crystal	space group	system	theory	remark	result
Ba2Pd6SiP	R-3m	neutral Ba vacancy, 30-atom cell	LDA	-	density of states within about 0.4 eV of the Fermi level 0.341 states/eV per atom
tetragonal LaPtGa3(100) surface	I4mm	4.3 Å thick layer	PBEsol	-	work function 4.2 eV
tetragonal Ba3Pd4Au4	I-42m	neutral nitrogen interstitial, 33-atom supercell	rev-vdW-DF2	doubtful: the average over energy may be far from the value at the Fermi level itself, and can even change the other way	density of states within about 0.4 eV of the Fermi level 0.281 states/eV per atom
NbWCN	Cm	neutral N vacancy (next to 1 Nb and 5 W), 24-atom cell	r2SCAN	-	density of states within about 0.4 eV of the Fermi level 0.305 states/eV per atom
monoclinic PtPdS4	P21/c	-	r2SCAN+rVV10	-	lattice constant a 7.791 Å; lattice constant b 5.450 Å; lattice constant c 5.538 Å; β of the conventional cell 93.46 °
monoclinic InGa5Se5S	Cm	-	r2SCAN+D3(BJ)	-	computed band gap 1.4 eV
epsilon-tantalum nitride	P-62m	chromium replacing tantalum (6-fold site), dopant: Cr, 11.1%	r2SCAN	doubtful: the cells may differ in a second way, such as a distortion that only some of them made, so their differences needn't come from the stated change	density of states within about 0.4 eV of the Fermi level 0.182 states/eV per atom; spin polarisation near the Fermi level 41.25 %; net spin moment of the cell 1.833 μB; largest spin moment on one atom 2.142 μB
monoclinic RbCuTe3	C2/c	cadmium replacing copper, sublattice concentration 1/6	HSE06	-	density of states within about 0.4 eV of the Fermi level 0.261 states/eV per atom
hexagonal Zr4C2SbS(11-20) surface	P-6m2	6.8 Å thick layer	r2SCAN	-	work function 3.6 eV
orthorhombic PuI3 (plutonium triiodide)	Cmcm	2D slab, 1L nanosheet	rVV10	-	largest spin moment on one atom 4.969 μB
ZrRuCoGa	F-43m	(110) surface, 10.8 Å film	HSE06	-	work function 4.0 eV
cubic ZrAg2In(110) surface	Fm-3m	7.1 Å thick layer	HSE06	-	density of states within about 0.2 eV of the Fermi level 0.507 states/eV per atom